Crystal; Symmetry; Method; Remark; Formation energy [eV per atom]
Fe3GaSb2; P6/mmm; MACE-MPA-0 (machine-learned potential); -; 0.03
Y2In2Se; R-3m; TM; -; -0.95
tetragonal AgCd3Ca8; P422, No. 89; r2SCAN meta-GGA; -; -0.24
hexagonal GaPt2Sc; P63/mmc, No. 194; TM; -; -0.97
tetragonal AlNiRuNb; I-4m2, No. 119; PET-OMat-S (machine-learned potential); -; -0.43
MgHf2Sn; P4/mmm; r2SCAN meta-GGA; -; -0.19
orthorhombic Bi2PdBa; Cmcm, No. 63; PET-MAD-S 1.6 (machine-learned potential); -; -0.78
LaAg3Ga; Cm; BEEF-vdW; -; -0.27
trigonal Al3Ga5P5As3; P3m1, No. 156; PET-OMAD-S (machine-learned potential); -; -0.41
hexagonal PdMg5; P-62m, No. 189; r2SCAN meta-GGA; -; -0.23
IrCuIn4; P4/mmm; HSE06 hybrid DFT; -; -0.17
orthorhombic MgNbTi; Imm2, No. 44; HSE06 hybrid DFT; doubtful: it includes the strain energy of another functional's geometry; 0.20